First-principles data

Q: What does HSE06 give for N_O near the a-HfO2/a-InGaZn4O7 interface (0.8 Å into the amorphous InGaZn4O7 from interface 2, at a site bonded to 1 Hf + 1 In + 2 Zn, Fermi level at the VBM of amorphous InGaZn4O7, against N2 molecules and O2 molecules) (remark: one site in one model; not checked against measurements)?
A: The defect formation energy E_f for q = 0 is 4.81 eV and the defect formation energy E_f for q = -1 is 6.34 eV.

Task: estimate the optB88-vdW//rev-vdW-DF2 result for SiH2I adsorbed on Si-terminated NbSi2(10-12) precovered with 7.8 CH3 per nm² (1.53 nm² cell) (remark: the same calculation in rev-vdW-DF2 missed its lab check on clean surfaces; the surface itself rearranges; an adsorbed state may be short-lived; may include a further rebuilding of the surface).
Answer: formation energy w.r.t. SiH4(g) + HI(g) + H2(g) -0.91 eV

Q: What does r2SCAN give for H_i point defect near the interface of a-La2O3 on a-SiO2 (5.3 Å into the amorphous La2O3 from interface 2, bonded to 1 O at charge +1, bonded to 3 La at charge -1, Fermi level at the VBM of amorphous La2O3, against H2 molecules) (remark: one site in one model; not converged with the cell's size; not checked against measurements)?
A: The defect formation energy E_f for q = -1 is 2.44 eV.

Task: estimate the DD-PBE0 result for the F_O defect in a-In-Zn-O (In/Zn = 1/2) (at an O site originally bonded to Zn at 1.92 Å, Zn at 1.99 Å, Zn at 2.08 Å, In at 2.10 Å, Fermi level at the conduction band minimum, against ½F2 and ½O2) (remark: a learned potential made the glass; not checked against measurements; one site in one model).
Answer: E^f (q = +1) -0.99 eV

Task: estimate the rev-vdW-DF2 result for CH2OH adsorbed on Rh(111) precovered with 11.9 O per nm² (1.01 nm² cell) (remark: this method missed its lab check on clean surfaces; the layer rearranges into a higher form than its reference, and a lower one may exist).
Answer: formation energy w.r.t. CH4(g) + H2O(g) + H2(g) 1.30 eV and shift in adsorption energy vs. the clean surface (positive if weaker) 0.39 eV

Task: estimate the HISS result for Zn on Si's site near the interface of amorphous SiO2 on amorphous InGaZnO4 (model 2) (1.9 Å into the amorphous SiO2 from interface 2, at a site bonded to 4 O, Fermi level at the VBM of amorphous InGaZnO4, against hcp Zn and Si) (remark: one site in one model; includes a wider rearrangement of the stack; not converged with the cell's size; a hybrid's energy for a metal is a doubtful reference; not checked against measurements).
Answer: defect formation energy E_f for q = -2 12.09 eV

Q: What does r2SCAN+rVV10//rev-vdW-DF2 give for C2H5 adsorbed on Ru(0001) precovered with 1.3 cod per nm² (1.59 nm² cell, cod: 1,5-cyclooctadiene) (remark: the same calculation in rev-vdW-DF2 missed its lab check on clean surfaces)?
A: The ΔEf [CH4(g)/H2(g) reference] is 0.95 eV.

Q: What does r2SCAN+rVV10//rev-vdW-DF2 give for surface-bound PH2 on aluminum-terminated Ni2Al3(10-11) (remark: the same calculation in rev-vdW-DF2 missed its lab check)?
A: The ΔEf [PH3(g)/H2(g) reference] is -1.56 eV.

Q: What does r2SCAN give for interstitial O near the interface of SiO2 on Si0.75Ge0.25(001) strained to Si (0.1 Å into the Si0.75Ge0.25 from interface 1, bonded to 2 Si at charge 0, bonded to 2 Si at charge -2, Fermi level at the VBM of Si0.75Ge0.25, against O2 molecules) (remark: one site in one model; its rebonding leaves an atom further out short of a bond; not checked against measurements)?
A: The defect formation energy E_f for q = -1 is -0.98 eV and the defect formation energy E_f for q = -2 is -0.45 eV.

Q: What does RPBE//rev-vdW-DF2 give for H atom on the mixed Ni/Si-terminated NiSi(111) surface bearing 1.7 CH2CHCH2/nm² (1.16 nm² cell) (remark: the same calculation in rev-vdW-DF2 missed its lab check on clean surfaces)?
A: The formation energy referenced to gas-phase H2 is -0.52 eV and the shift in adsorption energy vs. the clean surface (positive if weaker) is 0.01 eV.

Q: What does HSE06 give for interstitial O in amorphous In-Zn-O with an In/Zn atomic ratio of 1/3 (at a site where it rests at charge 0 as a peroxide ion, with O bonded to Zn at 1.98 Å, Zn at 2.00 Å, and O bonded to Zn at 1.99 Å, In at 2.14 Å, Fermi level at the conduction band minimum, against ½O2) (remark: a learned potential made the glass; not checked against measurements, and a related check on crystals missed; one site in one model)?
A: The E^f (q = 0) is 0.81 eV.

Q: What does RPBE//rev-vdW-DF2 give for CH3NH adsorbed on Al/Cu-terminated η2-CuAl(001) (axes b < c < a) (remark: the same calculation in rev-vdW-DF2 missed its lab check)?
A: The formation energy w.r.t. CH4(g) + NH3(g) + H2(g) is 0.36 eV.

Task: estimate the HISS result for interstitial oxygen in amorphous indium gallium zinc oxide (In:Ga:Zn = 10:1:1) (at a site where it rests at charge 0 as a peroxide ion, with O bonded to In at 2.12 Å, Ga at 2.15 Å, and O bonded to In at 2.17 Å, In at 2.18 Å, Fermi level at the conduction band minimum, against ½O2) (remark: a learned potential made the glass; not checked against measurements, and a related check on crystals missed; one site in one model; includes a lasting rearrangement of the glass).
Answer: E^f (q = -2) -1.48 eV

Task: estimate the HISS result for interstitial F in amorphous In-Ga oxide (In:Ga = 2:1) (at a site where it rests at charge -1 as a fluoride ion, with F bonded to Ga at 1.98 Å, In at 2.26 Å, Fermi level at the conduction band minimum, against ½F2) (remark: a learned potential made the glass; not checked against measurements; one site in one model).
Answer: E^f (q = -1) -3.52 eV

Q: What does HSE06 give for a Ga-site vacancy close to the HfO2/GaN(0001) interface (1.6 Å into the GaN from interface 2, the N face, (000-1), of GaN against HfO2, at a site bonded to 4 N, Fermi level at the VBM of GaN, against α-Ga) (remark: one site in one model; includes a wider rearrangement of the stack; not converged with the cell's size; a hybrid's energy for a metal is a doubtful reference; not checked against measurements)?
A: The defect formation energy E_f for q = -3 is 10.81 eV.

Q: What does r2SCAN give for interstitial Si near the interface of HfO2/SiO2 on Si(001) (0.4 Å into the amorphous SiO2 from interface 2, the first interface of SiO2 with HfO2, bonded to 3 O + 1 Si at charge +2, bonded to 3 O + 1 Si at charge 0, Fermi level at the VBM of Si, against Si) (remark: one site in one model; not converged with the cell's size; not checked against measurements)?
A: The defect formation energy E_f for q = 0 is 2.71 eV.

Task: estimate the r2SCAN+rVV10//rev-vdW-DF2 result for AlFI3 adsorbed on Al-terminated D023-ZrAl3(110) (remark: the same calculation in rev-vdW-DF2 missed its lab check; some starts fell apart, so it may be short-lived).
Answer: reaction energy to form it from solid aluminum and gaseous HF, HI and H2 -6.73 eV

Q: What does HISS give for interstitial fluorine in amorphous indium gallium zinc oxide (In:Ga:Zn = 1:3:2) (at a site where it rests at charge -1 as a fluoride ion, with F bonded to Zn at 1.95 Å, Ga at 1.98 Å, Fermi level at the conduction band minimum, against ½F2) (remark: a learned potential made the glass; not checked against measurements; one site in one model)?
A: The E^f (q = -1) is -4.20 eV.

Q: What does RPBE//rev-vdW-DF2 give for Mo(PF3)2 adsorbed on Mo/Si-terminated tetragonal MoSi2(110) (remark: the same calculation in rev-vdW-DF2 missed its lab check; a ligand is bound by another atom than usual)?
A: The reaction energy to form it from solid molybdenum and gaseous HF, PH3 and H2 is -2.32 eV.

Task: estimate the r2SCAN+rVV10//rev-vdW-DF2 result for Al(CH3CH(CH2)CH3)(iPr-amd) adsorbed on Al/Cu-terminated θ-CuAl2(101) (iPr-amd: N,N'-diisopropylacetamidinate) (remark: the same calculation in rev-vdW-DF2 missed its lab check).
Answer: reaction energy to form it from solid aluminum and gaseous CH4, NH3 and H2 7.62 eV

Task: estimate the rev-vdW-DF2 result for NH(ads) on (Al,Co)-terminated CoAl(110) with Al(CH3)(ads) already present at 6.6 nm⁻² (0.91 nm² cell) (remark: this method missed its lab check on clean surfaces; an adsorbed state may be short-lived).
Answer: ΔEf [NH3(g)/H2(g) reference] 0.09 eV and shift in adsorption energy vs. the clean surface (positive if weaker) 0.60 eV

Task: estimate the HSE06 result for amorphous InGaZnO4 containing an O_i defect (at a site where it rests at charge 0 as a peroxide ion, with O bonded to Ga at 1.95 Å, Ga at 2.16 Å, and O bonded to Zn at 1.99 Å, Ga at 2.03 Å, Fermi level at the conduction band minimum, against ½O2) (remark: a learned potential made the glass; not checked against measurements, and a related check on crystals missed; one site in one model; includes a lasting rearrangement of the glass).
Answer: E^f (q = -2) -0.77 eV

Task: estimate the r2SCAN result for Ga on Si's site near the interface of SiO2 on the polar faces of Al0.25Ga0.75N (1.2 Å into the amorphous SiO2 from interface 2, the N face, (000-1), of Al0.25Ga0.75N against SiO2, at a site bonded to 1 N + 3 O, Fermi level at the VBM of Al0.25Ga0.75N, against α-Ga and Si) (remark: one site in one model; not checked against measurements).
Answer: defect formation energy E_f for q = 0 4.05 eV and defect formation energy E_f for q = -1 4.28 eV

Task: estimate the r2SCAN result for an Al vacancy near the Si3N4/Al0.25Ga0.75N interface, polar faces of Al0.25Ga0.75N (5.8 Å into the Al0.25Ga0.75N from interface 1, the metal face, (0001), of Al0.25Ga0.75N against Si3N4, at a site bonded to 4 N, Fermi level at the VBM of Al0.25Ga0.75N, against fcc Al) (remark: one site in one model; the defect moves or rebonds away from this site; not checked against measurements).
Answer: defect formation energy E_f for q = +3 8.68 eV and defect formation energy E_f for q = +2 9.31 eV